Simulation summary

Calculations on TaNbFe [Fmmm] with HISS+SOC (remark: doubtful: the average over energy may be far from the value at the Fermi level itself, and can even change the other way) yield a density of states within about 0.4 eV of the Fermi level of 0.669 states/eV per atom.

Calculations on Cd2HgMgSe4 [P2221] (SL with (m, n) = (2, 2)) with r²SCAN yield an electron effective mass of 0.10 electron masses.